DFT results

Within RPBE, CoNiB(1 1 3) in Fmmm is found to have an adsorption energy of O by RPBE of -0.386 eV.
La2Zr2O7 pyrochlore(1 0 0) was studied in r²SCAN+rVV10, where its semilocal ionisation energy equals 2.75 eV and its semilocal electron affinity equals -1.76 eV.
Within r²SCAN+rVV10, Ga3SiCN3 in Pmn21 is found to have a formation energy of -0.61 eV/atom.
Within DFT (r2SCAN), CaCu5-type GdCo5 is found to have a formation energy of -0.06 eV/atom.